First-principles data

Crystal	Case	Functional	Remark	¹H isotropic hyperfine coupling constant [MHz]	Smallest-magnitude principal value of the ¹H hyperfine tensor [MHz]	¹H A-tensor principal value (middle by absolute value) [MHz]	¹H hyperfine coupling tensor principal component (largest in magnitude) [MHz]
amorphous Ga₂O₃	H atom (neighbours Ga at 1.69 Å (which has 4 O), Ga at 1.72 Å (3 O); nearest O at 2.54 and 2.59 Å) at an O vacancy holding one H (charge 0; as H on metal; the missing O was bonded to 3 Ga; nearest metals Ga at 1.6 Å, Ga at 2.0 Å, Ga at 2.1 Å, Ga at 3.3 Å and Ga at 3.4 Å)	HSE06 on r2SCAN geometries	not checked against measurements; a learned potential made the glass; this form is never the stable one in HSE06	101	88.0	92.0	125